Calculated properties

monoclinic HfO2 with a fluorinated (001) face carrying bridging fluorine at an areal density of 7.6 nm⁻², surface Hf atom (bonded to 4 O and 2 F, and to F of the adsorbate; 0.9 Å below the adsorbate-free surface's top heavy atom) beside intact adsorbed SiF4, coverage 0.95 per nm²
functional: r2SCAN on r2SCAN+rVV10 geometries
remark: one of several forms of this termination; the surface is metastable, as it has a lower form; at best metastable, as a reacted form is lower
atoms-in-molecules (AIM) charge on Hf in the ground state: 2.70 e
Bader atomic charge q(Hf) in the core-hole final state, hole charge counted: 2.88 e